First-principles data

ordered Ga0.75Al0.25As (I-42m), +3% uniaxial strain along [100]
functional: DFT-PBEsol
lowest optical phonon at the zone centre (negative if imaginary): 75.13 cm⁻¹

Cd3SSeTe (Cc)
functional: Stillinger-Weber (force field)
bulk modulus: 51 GPa

VNbTaN3 (Pm), -1.2% biaxial strain in the (100) plane
functional: DFT-PBE
density of states within about 0.4 eV of the Fermi level: 0.149 states/eV per atom
energy relative to the unstrained cell: 6.988 meV/atom
mean in-plane stress, positive in tension: -9.027 GPa

SbB2N3 (Cmc21)
functional: DFT-PBE
density of states within about 0.4 eV of the Fermi level: 0.179 states/eV per atom

Sn3Cu (Pm-3m)
functional: DFT-PBEsol
volume: 22.6 Å³ per atom

ordered PtPdGe0.5Si1.5 (Pm)
functional: rSCAN
calculated band gap: 0.00 eV

rock-salt germanium carbide, +3% biaxial strain in the (001) plane, other dimensions held
functional: DFT (r2SCAN)
remark: doubtful
lowest optical phonon at the zone centre (negative if imaginary): -202.8 cm⁻¹

Zr2NO (R-3m), at 7.5 GPa
functional: DFT-PBEsol
density of states within about 0.2 eV of the Fermi level: 0.376 states/eV per atom
mean Fermi velocity: 7.644 10⁵ m/s

AlNb2C MAX phase, on the lattice of Nb2GaC
functional: DFT-PBEsol
bulk modulus: 196 GPa
lab value: unstrained AlNb2C (P63/mmc): bulk modulus = 165 GPa (sound velocities)

MnPt6Ni5 (P4/mmm), -1% biaxial strain in the (001) plane
functional: PET-OMat-S (machine-learned potential)
volume: 13.2 Å³ per atom

MnNi6Ag6O14 (R-3)
functional: PBE+U
largest spin moment on one atom: 3.330 μB

ZrTi3Si4 (Pm), at 2 GPa
functional: DFT (r2SCAN)
lattice constant a: 5.065 Å
lattice constant b: 3.661 Å
lattice constant c: 6.618 Å
density: 4.698 g/cm³
mean distance to the nearest neighbour: 2.496 Å
shortest distance from Ti to its first shell of neighbours: 2.556 Å

GaCo4Mn2Si (R-3m)
functional: DFT-PBE
density of states within about 0.2 eV of the Fermi level: 0.372 states/eV per atom
spin polarisation near the Fermi level: 95.18 %
largest spin moment on one atom: 2.776 μB

AlB3N4 (R3m), at 4.5 GPa
functional: PBE+D3
hole mass (harmonic mean over directions): 0.958 m_e

Sn2PbNi2O8 (R-3m)
functional: DFT (r2SCAN)
net magnetic moment: 0.00 μB per atom

ordered Zr0.75Hf0.25O2 (Pmm2), +0.75% uniaxial strain along [100]
functional: SevenNet-l3i5 (machine-learned potential)
volume: 11.7 Å³ per atom